Computed values

Formula	Theory	Remark	Result
rhombohedral RbDyO2 (0001)/cubic indium phosphide (110) junction	r2SCAN+rVV10 with HSE06 band edges	4f levels left out	valence-band edge of RbDyO2 above that of InP 1.05 eV; conduction-band edge of RbDyO2 above that of InP 4.70 eV
orthorhombic Bi2TeO6 (010)/tetragonal tin monoxide (001) junction	r2SCAN+rVV10 with HSE06 band edges	-	valence-band edge of Bi2TeO6 above that of SnO -1.49 eV; conduction-band edge of Bi2TeO6 above that of SnO 1.23 eV
Fm-3m MgO(100) on R-3m Cs2O(10-14), fit 3	r2SCAN+rVV10 with HSE06 band edges	-	valence-band edge of MgO above that of Cs2O -1.10 eV; conduction-band edge of MgO above that of Cs2O 3.32 eV
trigonal CaMg2Bi2 (0001)/monoclinic arsenic telluride (001) junction	r2SCAN+rVV10 with HSE06 band edges	-	valence-band edge of CaMg2Bi2 above that of As2Te3 0.997 eV; conduction-band edge of CaMg2Bi2 above that of As2Te3 0.902 eV
tetragonal AgIn5Se8 (001)/tetragonal barium titanate (100) junction	r2SCAN+rVV10 with HSE06 band edges	-	valence-band edge of AgIn5Se8 above that of BaTiO3 0.866 eV; conduction-band edge of AgIn5Se8 above that of BaTiO3 -1.24 eV
orthorhombic GeAsSe (001)/thortveitite-type indium disilicate (110) junction	r2SCAN+rVV10 with HSE06 band edges	-	valence-band edge of GeAsSe above that of In2Si2O7 2.30 eV; conduction-band edge of GeAsSe above that of In2Si2O7 -0.197 eV
tetragonal copper tungsten sulfide (001)/trigonal SrMg2As2 (0001) junction	r2SCAN+rVV10 with HSE06 band edges	-	valence-band edge of Cu2WS4 above that of SrMg2As2 -1.91 eV; conduction-band edge of Cu2WS4 above that of SrMg2As2 -1.47 eV
I4/mmm Dy2O2Te(103) on Pm-3m BaSnO3(110)	r2SCAN+rVV10 with HSE06 band edges	4f levels left out	valence-band edge of Dy2O2Te above that of BaSnO3 2.49 eV; conduction-band edge of Dy2O2Te above that of BaSnO3 1.57 eV
monoclinic gallium(III) selenide (010)/cubic mercuric fluoride (110) junction	r2SCAN+rVV10 with HSE06 band edges	-	valence-band edge of Ga2Se3 above that of HgF2 2.20 eV; conduction-band edge of Ga2Se3 above that of HgF2 1.77 eV
Fm-3m SrTe(100) on P42/mnm TiO2(100)	r2SCAN+rVV10 with HSE06 band edges	-	valence-band edge of SrTe above that of TiO2 2.75 eV; conduction-band edge of SrTe above that of TiO2 1.57 eV
cubic aluminum arsenide (110)/tetragonal copper indium diselenide (110) junction, fit 2	r2SCAN+rVV10 with HSE06 band edges	-	valence-band edge of AlAs above that of CuInSe2 -0.357 eV; conduction-band edge of AlAs above that of CuInSe2 0.882 eV
orthorhombic silicon disulfide (110)/hexagonal cadmium selenide (10-10) junction	r2SCAN+rVV10 with HSE06 band edges	-	valence-band edge of SiS2 above that of CdSe -0.853 eV; conduction-band edge of SiS2 above that of CdSe 1.57 eV
orthorhombic distrontium silicide (100)/zircon-type tantalum borate (110) junction	r2SCAN+rVV10 with HSE06 band edges	-	valence-band edge of Sr2Si above that of TaBO4 4.64 eV; conduction-band edge of Sr2Si above that of TaBO4 0.139 eV
rhombohedral indium monoselenide (0001)/α-CaF2 (111) junction	r2SCAN+rVV10 with HSE06 band edges	-	valence-band edge of InSe above that of CaF2 4.01 eV; conduction-band edge of InSe above that of CaF2 -4.35 eV
orthorhombic LaAsTe (101)/tetragonal NaMgAs (001) junction	r2SCAN+rVV10 with HSE06 band edges	-	valence-band edge of LaAsTe above that of NaMgAs -0.119 eV; conduction-band edge of LaAsTe above that of NaMgAs -1.42 eV
orthorhombic lead chloride (001)/hexagonal tungsten diselenide (0001) junction	r2SCAN+rVV10 with HSE06 band edges	-	valence-band edge of PbCl2 above that of WSe2 -2.08 eV; conduction-band edge of PbCl2 above that of WSe2 0.767 eV
hexagonal YCuO2 (11-20)/tetragonal praseodymium oxybromide (001) junction	r2SCAN+rVV10 with HSE06 band edges	4f levels left out	valence-band edge of YCuO2 above that of PrOBr 3.04 eV; conduction-band edge of YCuO2 above that of PrOBr 1.59 eV
I4/mmm Ba2SnO4(001) on P63/mmc MoTe2(0001)	r2SCAN+rVV10 with HSE06 band edges	-	valence-band edge of Ba2SnO4 above that of MoTe2 -0.444 eV; conduction-band edge of Ba2SnO4 above that of MoTe2 2.77 eV
I4/mmm Ca4As2O(001) on P63/mmc MoTe2(0001)	r2SCAN+rVV10 with HSE06 band edges	-	valence-band edge of Ca4As2O above that of MoTe2 0.802 eV; conduction-band edge of Ca4As2O above that of MoTe2 1.45 eV
Pm-3m SrMnO3(110) on P42/mnm TiO2(100)	r2SCAN+rVV10 with HSE06 band edges	-	valence-band edge of SrMnO3 above that of TiO2 0.191 eV; conduction-band edge of SrMnO3 above that of TiO2 -1.23 eV
I4/mmm Na2HgO2(001) on P-1 HfZrO4(101) [baddeleyite (-101)], fit 3	r2SCAN+rVV10 with HSE06 band edges	-	valence-band edge of Na2HgO2 above that of HfZrO4 -0.244 eV; conduction-band edge of Na2HgO2 above that of HfZrO4 -2.82 eV
Fm-3m NaCl(100) on Pnma Sb2S3(100)	r2SCAN+rVV10 with HSE06 band edges	-	valence-band edge of NaCl above that of Sb2S3 -1.92 eV; conduction-band edge of NaCl above that of Sb2S3 2.98 eV
R-3m Bi2Te3(0001) on C2/c BiVO4(010)	r2SCAN+rVV10 with HSE06 band edges	-	valence-band edge of Bi2Te3 above that of BiVO4 2.18 eV; conduction-band edge of Bi2Te3 above that of BiVO4 -0.695 eV
t-ZrO2 (101)/tetragonal manganese(II) fluoride (110) junction	r2SCAN+rVV10 with HSE06 band edges	-	valence-band edge of ZrO2 above that of MnF2 -1.73 eV; conduction-band edge of ZrO2 above that of MnF2 -0.855 eV
tetragonal Zr3GeO8 (001)/orthorhombic disilicon dinitride oxide (110) junction	r2SCAN+rVV10 with HSE06 band edges	-	valence-band edge of Zr3GeO8 above that of Si2N2O -1.35 eV; conduction-band edge of Zr3GeO8 above that of Si2N2O -2.28 eV
trigonal strontium metaantimonate (10-11)/tetragonal magnesium fluoride (101) junction, fit 2	r2SCAN+rVV10 with HSE06 band edges	-	valence-band edge of SrSb2O6 above that of MgF2 1.64 eV; conduction-band edge of SrSb2O6 above that of MgF2 -3.14 eV
P42/mnm TiO2(100) on Pnma Sr2Sn(001)	r2SCAN+rVV10 with HSE06 band edges	-	valence-band edge of TiO2 above that of Sr2Sn -2.99 eV; conduction-band edge of TiO2 above that of Sr2Sn -0.143 eV
rhombohedral NaTmS2 (10-14)/scheelite-type SrZnF4 (001) junction	r2SCAN+rVV10 with HSE06 band edges	4f levels left out	valence-band edge of NaTmS2 above that of SrZnF4 3.74 eV; conduction-band edge of NaTmS2 above that of SrZnF4 -0.749 eV
monoclinic magnesium tungstate (010)/trirutile zinc antimonate (100) junction	r2SCAN+rVV10 with HSE06 band edges	-	valence-band edge of MgWO4 above that of ZnSb2O6 0.696 eV; conduction-band edge of MgWO4 above that of ZnSb2O6 2.70 eV
R3m RbIO3(11-20) on P4mm BaTiO3(110)	r2SCAN+rVV10 with HSE06 band edges	-	valence-band edge of RbIO3 above that of BaTiO3 0.0993 eV; conduction-band edge of RbIO3 above that of BaTiO3 0.403 eV
cubic lanthanum aluminate (110)/cubic antiperovskite Ca3PN (110) junction	r2SCAN+rVV10 with HSE06 band edges	-	valence-band edge of LaAlO3 above that of Ca3PN -3.85 eV; conduction-band edge of LaAlO3 above that of Ca3PN -0.603 eV
ε-GaSe (0001)/α-CaF2 (111) junction	r2SCAN+rVV10 with HSE06 band edges	-	valence-band edge of GaSe above that of CaF2 3.92 eV; conduction-band edge of GaSe above that of CaF2 -3.79 eV